According to r²SCAN, a substitutional P impurity at the S site in zincblende CdS has a QTAIM charge of the P atom with the defect in the +2 charge state of -0.07 e, a QTAIM charge of the P atom with the defect in the +1 charge state of -0.36 e and a QTAIM charge of the P atom with the defect in the -1 charge state of -0.87 e.
According to transition-state theory on HSE06-D3(BJ)//r2SCAN+rVV10, the reaction Ru(EtCp)2 → C14H17Ru* + H* (by C-H scission, and then H2O leaves to the gas; Ru(EtCp)2 = bis(ethylcyclopentadienyl)ruthenium) at a full inhibitor layer of acetylacetone (enol) (bound by Hacac + OH* → C5H7O2* + H2O; 2.8 per nm²), less one molecule per cell, on wurtzite CoO(0001) with 5.7 bridging OH per nm² (a model of native cobalt oxide) (at a gas pressure of 10 Pa, in a 1.40 nm² simulation cell) (remark: not checked against measurements; an unconfirmed saddle; with estimated vibrations) has a common logarithm of the net per-site reaction rate in s⁻¹ at 150 °C, competition from other reactions ignored of -10.6, a common logarithm of the net per-site reaction rate in s⁻¹ at 250 °C, competition from other reactions ignored of -8.0 and a common logarithm of the net per-site reaction rate in s⁻¹ at 350 °C, competition from other reactions ignored of -6.3.
According to RPBE//r2SCAN+rVV10, the reaction HF(g) → HF(surface, split or whole) on restructured amorphous InGaZnO4 surface bearing OH groups following uptake of 3.4 HF per nm² (in-plane supercell area: 1.16 nm2) (remark: not checked against measurements; a rebuilt layer, which a real surface needn't reach; one patch of a glass that a learned potential made) has an average reaction energy from zero to this coverage of -0.75 eV and an average reaction energy from 1.7 per nm² to this coverage of -0.40 eV.
According to GGA-PBEsol, perovskite SrTiO3 ((001) film clamped to the lattice of BaSnO3, space group Ima2, pseudocubic axes a ≤ b) (remark: not checked against measurements; omits the quantum motion that keeps real SrTiO3 non-polar) has a mean polar displacement Δ_Ti along a of 0.218 angstrom, a mean polar displacement Δ_Ti along b of 0.218 angstrom and an average polar displacement of Ti along c of 0.000 angstrom.